r2SCAN predicts that cubic Cr3S4 (space group Fd-3m) has a CIE 1976 lightness of 61, a colour parameter a* of 1, a CIE b* of 12 and a CIELAB chroma of 12.